HSE06@PBE run on CsLuS2(11-20) surface (space group R-3m, rhombohedral), 8.1 Å thick finished: electron affinity = 1.5 eV
DFT-PBE run on coloradoite (mercury telluride), (110) slab, 7.0 Å thick finished: electron affinity = 4.2 eV [observed: HgTe (F-43m): electron affinity 5.5 eV]
PBEsol+D3 run on CdI2-type tin diselenide, ultrathin sheet, 1 ML finished: electron affinity = 5.3 eV [observed: SnSe2 (P-3m1): electron affinity 5.18 eV (n-type)]
PBE0@PBE run on wurtzite AlN (space group P63mc), (10-10) surface, 10.8 Å film finished: electron affinity = 2.3 eV [observed: AlN (wurtzite, P63mc): electron affinity 1.9 eV (298 K)]
DFT-PBE run on InSb (indium antimonide), (110)-oriented slab, ≈9 Å thick, Sb → As substitution at the outermost Sb sites finished: electron affinity = 4.2 eV
AM05 run on HfO2 (space group Pca21), (100) surface, 10.4 Å film finished: electron affinity = 2.9 eV [observed: HfO2 (phase not stated): electron affinity 2.7 eV]
DFT-PBEsol run on ordered AlAs0.5Sb0.5(11-20) surface (space group R3m, rhombohedral), 10.5 Å thick finished: electron affinity = 4.6 eV
DFT-PBEsol run on rhombohedral indium oxide(0001) surface, 7.2 Å thick finished: electron affinity = 5.2 eV [observed: In2O3 (Ia-3): electron affinity 4.5 eV]
DFT-PBEsol run on MgZnO2 (space group Pmc21), (010) surface, 22.4 Å film finished: electron affinity = 3.5 eV
DFT-PBE run on CaCdF4(101) surface (space group P4/mmm, tetragonal), 6.4 Å thick finished: electron affinity = 3.8 eV
r²SCAN+rVV10 run on 1T-PtSe2 (space group P-3m1), sheet, 1 layer finished: electron affinity = 4.4 eV
PBE+D3(BJ) run on Bi3SbTe6 (space group Cm, monoclinic), ultrathin sheet, 2-layer (remark: doubtful) finished: electron affinity = 4.4 eV
vdW-DF-cx run on Ga2NP(11-20) surface (space group R3m, rhombohedral), 3.5 Å thick finished: electron affinity = 3.1 eV
DFT-HSE06 run on In3PAsSb (space group Imm2), (100) surface, 11.1 Å film finished: electron affinity = 4.0 eV
DFT-r2SCAN run on CdSb2 (space group Pna21), (100) surface, 17.0 Å film finished: electron affinity = 3.5 eV
DFT-PBEsol run on InN (indium nitride), (10-10) slab, 12.3 Å thick finished: electron affinity = 5.0 eV [observed: InN (P63mc): electron affinity 5.8 eV (approximate value)]
PBE+D3 run on Al2NP(11-20) surface (space group R3m, rhombohedral), 5.2 Å thick finished: electron affinity = 4.4 eV
rev-vdW-DF2 run on PbSnBr4 (space group C2/m, monoclinic), ultrathin sheet, 2-layer finished: electron affinity = 4.5 eV
DFT (LDA) run on SnSSe (space group C2/m, monoclinic), ultrathin sheet, 2-layer finished: electron affinity = 5.4 eV
PBE+D3(BJ) run on ordered HgSe0.5Te0.5(11-20) surface (space group P3m1, trigonal), 4.4 Å thick finished: electron affinity = 3.6 eV
DFT-PBE run on Si2N2O (space group Cmc21), (010) surface, 11.0 Å film finished: electron affinity = 3.3 eV
DFT-PBE run on Ga3PAsSb(100) surface (space group Imm2, orthorhombic), 4.0 Å thick finished: electron affinity = 3.9 eV
DFT-r2SCAN run on NaCl-type rubidium bromide(110) surface, 9.9 Å thick finished: electron affinity = 1.2 eV
PBE+D3(BJ) run on SnPt3S2Se6 (space group P2/m, monoclinic), ultrathin sheet, 2-layer finished: electron affinity = 4.6 eV